Calculated properties

Formula, Space group, Theory, Average volume per atom [Å³ per atom]
orthorhombic TiNiAl2, Cmcm, PET-OMAD-S (machine-learned potential), 14.2
monoclinic AsBi3P2, Cm, r2SCAN+D3(BJ)-ATM, 28.3